With r2SCAN meta-GGA, we obtain for alpha-ThSi2-type LaSi2 (space group I41/amd) a net magnetic moment of 0.00 μB per atom.
Calculations on Ce3EuErN5 (space group P21/m) with r2SCAN meta-GGA (remark: 4f moments left out; the magnetic order is undecided) yield a net magnetic moment of 0.84 μB per atom.